TaW₂S₄Se₂ (Cm), point defect V(Se)⁰ (next to 1 Ta and 2 W), 27-atom cell
functional: r²SCAN+D3(BJ)
mean radial shift ⟨Δr⟩ of the defect's first neighbours (negative if inward): -0.006 Å
maximum atomic displacement in the host lattice: 0.084 Å

Cu₂In₂SiS₆ (Cc), point defect V(Cu)⁰ (site 2 of 2), 44-atom cell
functional: r2SCAN
mean radial shift ⟨Δr⟩ of the defect's first neighbours (negative if inward): 0.151 Å
maximum atomic displacement in the host lattice: 0.259 Å

Ti4Cr2C3N3 (P3m1), neutral Cr-on-Ti antisite (site 4 of 4), 48-atom cell
functional: r2SCAN
mean radial shift ⟨Δr⟩ of the defect's first neighbours (negative if inward): -0.026 Å
maximum atomic displacement in the host lattice: 0.037 Å

Rb₂ScAgF₆ (Fm3̄m), point defect V(Rb)⁰, 30-atom cell
functional: r2SCAN
mean radial shift ⟨Δr⟩ of the defect's first neighbours (negative if inward): 0.108 Å
maximum atomic displacement in the host lattice: 0.178 Å

Sc₆InAlN₈ (Cm), point defect V(Sc)⁰ (site 5 of 6), 32-atom cell
functional: r2SCAN
mean radial shift ⟨Δr⟩ of the defect's first neighbours (negative if inward): 0.141 Å
maximum atomic displacement in the host lattice: 0.152 Å

Co₃PtCu₄ (P2/m), point defect Pt(Co)⁰ (next to 6 Co, 4 Cu and 2 Pt), 32-atom cell
functional: r2SCAN
mean radial shift ⟨Δr⟩ of the defect's first neighbours (negative if inward): 0.052 Å
maximum atomic displacement in the host lattice: 0.075 Å

Ge3SiC4 (Pm), neutral C-on-Ge antisite (1-fold site), 32-atom cell
functional: r2SCAN
mean radial shift ⟨Δr⟩ of the defect's first neighbours (negative if inward): -0.154 Å
maximum atomic displacement in the host lattice: 0.712 Å

ScHfGa₆ (P4/mmm), point defect Sc(Ga)⁰ (next to 8 Ga and 4 Hf), 32-atom cell
functional: r2SCAN
mean radial shift ⟨Δr⟩ of the defect's first neighbours (negative if inward): 0.019 Å
maximum atomic displacement in the host lattice: 0.157 Å

TaW₂Mo (Pmmm), point defect V(W)⁰ (next to 4 Ta and 4 W), 32-atom cell
functional: r2SCAN
mean radial shift ⟨Δr⟩ of the defect's first neighbours (negative if inward): -0.048 Å
maximum atomic displacement in the host lattice: 0.071 Å

HfZrZn2 (P4/mmm), neutral Zn-on-Hf antisite, 32-atom cell
functional: r2SCAN
mean radial shift ⟨Δr⟩ of the defect's first neighbours (negative if inward): -0.080 Å
maximum atomic displacement in the host lattice: 0.080 Å

Ta₃Nb₃As₂P₄ (Imm2), point defect V(P)⁰ (site 1 of 4), 48-atom cell
functional: r2SCAN
mean radial shift ⟨Δr⟩ of the defect's first neighbours (negative if inward): 0.021 Å
maximum atomic displacement in the host lattice: 0.075 Å

YCd₂BiO₆ (R3), point defect V(Cd)⁰ (site 2 of 2), 30-atom cell
functional: r2SCAN
mean radial shift ⟨Δr⟩ of the defect's first neighbours (negative if inward): 0.116 Å
maximum atomic displacement in the host lattice: 0.143 Å

YSc₂Cu (Cmcm), point defect Sc(Y)⁰, 32-atom cell
functional: r2SCAN
remark: doubtful: the result may have an error that comes from the set-up or the analysis
mean radial shift ⟨Δr⟩ of the defect's first neighbours (negative if inward): -0.095 Å

Ta2MoCo9 (P-3m1), neutral Co vacancy (next to 8 Co, 1 Mo and 3 Ta), 36-atom cell
functional: r2SCAN
mean radial shift ⟨Δr⟩ of the defect's first neighbours (negative if inward): -0.013 Å
maximum atomic displacement in the host lattice: 0.091 Å

β-PtO2 (Pnnm), neutral Pt vacancy, 24-atom cell
functional: r2SCAN
mean radial shift ⟨Δr⟩ of the defect's first neighbours (negative if inward): -0.027 Å
maximum atomic displacement in the host lattice: 0.191 Å

BaSrFe₂O₆ (P4/mmm), point defect V(Sr)⁰, 40-atom cell
functional: r2SCAN
mean radial shift ⟨Δr⟩ of the defect's first neighbours (negative if inward): 0.056 Å
maximum atomic displacement in the host lattice: 0.063 Å

Au₇CuAl₂ (I4/mmm), point defect Cu(Al)⁰, 30-atom cell
functional: r2SCAN
mean radial shift ⟨Δr⟩ of the defect's first neighbours (negative if inward): -0.001 Å
maximum atomic displacement in the host lattice: 0.055 Å

CuTi₂O₅ (C2/c), point defect V(O)⁰ (4-fold site), 32-atom cell
functional: r2SCAN
mean radial shift ⟨Δr⟩ of the defect's first neighbours (negative if inward): 0.173 Å
maximum atomic displacement in the host lattice: 0.357 Å

RbFe₂Te₃ (Cmcm), point defect V(Rb)⁰, 24-atom cell
functional: PBEsol
mean radial shift ⟨Δr⟩ of the defect's first neighbours (negative if inward): -0.005 Å
maximum atomic displacement in the host lattice: 0.115 Å

Ga₂B₂P₃Sb (P1), point defect V(P)⁰ (site 2 of 6), 32-atom cell
functional: r2SCAN
remark: doubtful: the result may have an error that comes from the set-up or the analysis
mean radial shift ⟨Δr⟩ of the defect's first neighbours (negative if inward): 0.294 Å

Y₄ZnGa₃ (Pmm2), point defect Zn(Y)⁰ (next to 6 Ga and 1 Zn), 32-atom cell
functional: r2SCAN
mean radial shift ⟨Δr⟩ of the defect's first neighbours (negative if inward): -0.002 Å
maximum atomic displacement in the host lattice: 0.070 Å

BeCd₂Zn₅Te₈ (R3m), point defect V(Zn)⁰ (site 5 of 5), 48-atom cell
functional: r2SCAN
mean radial shift ⟨Δr⟩ of the defect's first neighbours (negative if inward): -0.129 Å
maximum atomic displacement in the host lattice: 0.142 Å

HfVS₂Se₂ (Cm), point defect Vac(Se)⁰ (next to 1 Hf and 2 V), 36-atom cell
functional: r²SCAN+D3(BJ)
mean radial shift ⟨Δr⟩ of the defect's first neighbours (negative if inward): 0.344 Å
maximum atomic displacement in the host lattice: 0.379 Å

TaW₂MoS₈ (P1), point defect S(W)⁰ (site 1 of 2), 24-atom cell
functional: r²SCAN+D3(BJ)
mean radial shift ⟨Δr⟩ of the defect's first neighbours (negative if inward): 0.069 Å
maximum atomic displacement in the host lattice: 0.149 Å

HfTiS₄ (P2₁/m), point defect V(S)⁰ (next to 2 Hf and 1 Ti), 36-atom cell
functional: r²SCAN+D3(BJ)
mean radial shift ⟨Δr⟩ of the defect's first neighbours (negative if inward): 0.321 Å
maximum atomic displacement in the host lattice: 0.361 Å

Fe₄PtNi₃ (P4/mmm), point defect V(Ni)⁰ (site 2 of 3), 32-atom cell
functional: r2SCAN
mean radial shift ⟨Δr⟩ of the defect's first neighbours (negative if inward): -0.008 Å
maximum atomic displacement in the host lattice: 0.062 Å

CdHg₅Te₆ (P3m1), point defect V(Te)⁰ (site 5 of 6), 36-atom cell
functional: r2SCAN
mean radial shift ⟨Δr⟩ of the defect's first neighbours (negative if inward): -0.134 Å
maximum atomic displacement in the host lattice: 2.422 Å

MgPt₆Sn (P4/mmm), point defect V(Sn)⁰, 32-atom cell
functional: r2SCAN
mean radial shift ⟨Δr⟩ of the defect's first neighbours (negative if inward): -0.058 Å
maximum atomic displacement in the host lattice: 0.063 Å

Sr₃Ni₄Sb₄ (I4̄2m), point defect Ni(Sb)⁰, 33-atom cell
functional: r2SCAN
mean radial shift ⟨Δr⟩ of the defect's first neighbours (negative if inward): -0.074 Å
maximum atomic displacement in the host lattice: 0.365 Å

Y8Sb3PTe4 (R-3m), neutral Y vacancy (next to 1 P, 2 Sb and 3 Te), 32-atom cell
functional: r2SCAN
mean radial shift ⟨Δr⟩ of the defect's first neighbours (negative if inward): -0.006 Å
maximum atomic displacement in the host lattice: 0.185 Å

MgHfPt₂Bi₂ (Fdd2), point defect Mg(Pt)⁰, 24-atom cell
functional: r2SCAN
mean radial shift ⟨Δr⟩ of the defect's first neighbours (negative if inward): 0.102 Å
maximum atomic displacement in the host lattice: 0.328 Å

Mg₃CdSe₄ (P4̄3m), point defect Cd(Mg)⁰, 32-atom cell
functional: r2SCAN
mean radial shift ⟨Δr⟩ of the defect's first neighbours (negative if inward): 0.073 Å
maximum atomic displacement in the host lattice: 0.073 Å